Q: What does HISS give for ScAu2Zn (space group P4/mmm)?
A: The calculated bandgap energy is 0.00 eV.